Calculated properties

## HfSiO4 [F-43m], uniaxial strain ∥ [110]: +2.4%, transverse dimensions constant
AM05 results
strain energy Es: 5.946 meV atom⁻¹
stress along the uniaxial loading direction (positive for tension): 3.401 GPa